PBE+D2 run on MgSn3O4 (Pmm2), nanosheet, 2 ML (remark: doubtful) finished: electron affinity = 3.63 eV
r2SCAN+rVV10 run on HfZrSe3Te (Pm), nanosheet, 1L finished: electron affinity = 5.02 eV